{"formula": "the gas-phase dissociation Ir(Me-amd)(CO)2 → Ir(Me-amd)(CO) + CO", "case": "Me-amd: N,N'-dimethylacetamidinato", "xc": "PBE0-D3(BJ)//ωB97X-D3(BJ)", "remark": "not checked against measurements", "bond dissociation energy at 0 K [eV]": 3.00}
{"formula": "the gas-phase dissociation Nb(NtBu)(NEt2)3 → Nb(NtBu)(NEt2)2 + NEt2", "xc": "ωB97M-V//ωB97X-D3(BJ)", "remark": "not checked against measurements", "bond dissociation energy at 0 K [eV]": 3.55}
{"formula": "loss of NO from Rh(CO)(NO) to give Rh(CO) in the gas phase", "xc": "B2GP-PLYP-D3(BJ)//ωB97X-D3(BJ)", "remark": "not checked against measurements", "bond dissociation energy at 0 K [eV]": 2.79}
{"formula": "gas-phase bond fission of Zn(SiCl₃)Cl yielding Zn(SiCl₃) + Cl", "xc": "r2SCAN-D4//ωB97X-D3(BJ)", "remark": "not checked against measurements", "bond dissociation energy at 0 K [eV]": 4.47}
{"formula": "bond scission in a free Zr(NH₂) molecule yielding Zr and NH₂", "xc": "PBE0-D3(BJ)//ωB97X-D3(BJ)", "remark": "not checked against measurements; a ground state's spin is unsure; an atom's spin-orbit lowering may be too small", "bond dissociation energy at 0 K [eV]": 4.01}
{"formula": "gas-phase dissociation ZrCl(NMe2) → ZrCl + NMe2", "xc": "B2GP-PLYP-D3(BJ)//ωB97X-D3(BJ)", "remark": "not checked against measurements; a ground state's spin is unsure", "bond dissociation energy at 0 K [eV]": 4.19}
{"formula": "gas-phase dissociation InMe2(AsH3) → InMe(AsH3) + CH3", "xc": "ωB97M-V//ωB97X-D3(BJ)", "remark": "not checked against measurements", "bond dissociation energy at 0 K [eV]": 1.16}
{"formula": "loss of OH from PO(OH)₂ to give PO(OH) in the gas phase", "xc": "B2GP-PLYP-D3(BJ)//ωB97X-D3(BJ)", "remark": "not checked against measurements", "bond dissociation energy at 0 K [eV]": 2.35}
{"formula": "gas-phase bond fission of PtCl(CO)₂ yielding Pt(CO)₂ + Cl", "xc": "B2GP-PLYP-D3(BJ)//ωB97X-D3(BJ)", "remark": "not checked against measurements", "bond dissociation energy at 0 K [eV]": 1.92}
{"formula": "the gas-phase dissociation GaH2(AsH3) → GaH(AsH3) + H", "xc": "ωB97M-V//ωB97X-D3(BJ)", "remark": "not checked against measurements", "bond dissociation energy at 0 K [eV]": 1.76}
{"formula": "loss of PH₃ from W(CO)₂(PH₃) to give W(CO)₂ in the gas phase", "xc": "ωB97M-V//ωB97X-D3(BJ)", "remark": "not checked against measurements", "bond dissociation energy at 0 K [eV]": 1.85}
{"formula": "gas-phase bond fission of HSCH₂CH₂SH yielding HSCHCH₂SH + H", "case": "parent molecule: 1,2-ethanedithiol", "xc": "ωB97M-V//ωB97X-D3(BJ)", "remark": "not checked against measurements", "bond dissociation energy at 0 K [eV]": 3.93}